We ran r²SCAN on P solute at the Σ11 (332)/[1-10] symmetrical tilt grain boundary of bcc Mo (solute concentration at the boundary of 1 atom/0.93 nm²) (remark: this method missed its lab check) and found that its segregation energy at the most stable site, relative to a substitutional site in bulk Mo (negative = favorable segregation) is -1.43 eV.